Simulation summary

- an O vacancy with added H and F near the interface of amorphous SiO2 on amorphous InGaZnO4, 3.3 Å into the amorphous InGaZnO4 from interface 1: r2SCAN (remark: one site in one model; includes a wider rearrangement of the stack; a lower structure may be missing; not checked against measurements) passivation reaction energy (negative if exothermic) exchanging atoms with H2 molecules and F2 molecules (Fermi level at mid-gap of amorphous InGaZnO4) -4.51 eV, passivation reaction energy (negative if exothermic) from HF (Fermi level at mid-gap of amorphous InGaZnO4) -1.70 eV